RPBE gives a single Cu adatom on one layer of pseudomorphic Co on Ru(0001) (remark: the same calculation in r2SCAN+rVV10 missed its lab check on metal adatoms; the program warned about an electronic state; the added element's arrangement is assumed) an E_ads (vs. isolated atom, negative = bound) of -2.603 eV.

r2SCAN+rVV10 gives a single copper adatom on copper (100) with zirconium on a quarter of the top-layer lattice sites (remark: this method missed its lab check on metal adatoms; the adatom is metastable, as it's lower once it enters or rearranges the surface; the adatom is partly embedded, or the surface buckles under it; the added element's arrangement is assumed) an E_ads (vs. isolated atom, negative = bound) of -3.991 eV.